Simulation summary

r2SCAN+rVV10 run on Ge(SO4)2 in C2/c finished: electron effective mass along the c axis = 0.56 m_e, effective electron mass in the b direction = 1.1 m_e, conduction-band effective mass along the bc-plane normal = 2.3 m_e
r2SCAN+rVV10 run on orthorhombic BPSe4 in I222, No. 23 finished: electron effective mass along the c axis = 0.56 m_e, effective electron mass in the b direction = 0.67 m_e, m_e* along a = 2.4 m_e
r2SCAN+U run on orthorhombic Cs2Fe2P3O8F7 in Aea2, No. 41 finished: effective electron mass in the b direction = 21 m_e
r²SCAN run on rhombohedral CaAl2As2O7 in R32, No. 155 finished: conduction-band effective mass parallel to the ab plane = 0.92 m_e, electron effective mass along the c axis = 34 m_e
r2SCAN+rVV10 run on monoclinic SrTeS3 in P21/m, No. 11 finished: effective electron mass in the b direction = 0.14 m_e, effective mass of electrons at an angle of 6° to [10−1] = 0.37 m_e, effective mass of electrons at an angle of 10° to [101] = 0.65 m_e
r²SCAN run on monoclinic La2CdRhO6 in P21/c, No. 14 finished: effective electron mass in the b direction = 4.1 m_e, effective electron mass at 16° to the a direction = 7.2 m_e, effective electron mass at 16° to the ab-plane normal = 29 m_e
r2SCAN+rVV10 run on Rb4TlLa3S8 in R-3m finished: conduction-band effective mass parallel to the ab plane = 0.23 m_e, electron effective mass along the c axis = 0.62 m_e
r2SCAN+rVV10 run on tetragonal RbK2ZnCl5 in I4/mcm, No. 140 finished: conduction-band effective mass parallel to the ab plane = 0.50 m_e, electron effective mass along the c axis = 0.46 m_e